{"compound": "wurtzite GaN", "space_group": "P63mc", "system": "Mg on Ga's site next to Mn on Ga's site, charge +1, spin 1, about Cs symmetry, nucleus: Ga with 4 N at 1.93 to 2.02 Å, 3.2 Å from the atom with the most spin, mean of 2 alike", "method": "HSE", "remark": "the isotropic part lacks core polarization", "isotropic ⁶⁹Ga hyperfine coupling a [MHz]": 27.4, "axial ⁶⁹Ga hyperfine coupling b (A∥ = a + 2b) [MHz]": 2.00}
{"compound": "beta-gallium oxide", "system": "Ca_Ga-H_i associate, charge +1, spin 1/2, on the Ga site with 6 O at a mean 2.00 Å, about C1 symmetry, nucleus: Ga with 4 O at 1.80 to 1.90 Å, 1.9 Å from the atom with the most spin", "method": "DD-PBE0 on HSE06 geometries", "remark": "the isotropic part lacks core polarization", "isotropic ⁶⁹Ga hyperfine coupling a [MHz]": -71.8, "axial ⁶⁹Ga hyperfine coupling b (A∥ = a + 2b) [MHz]": 1.97}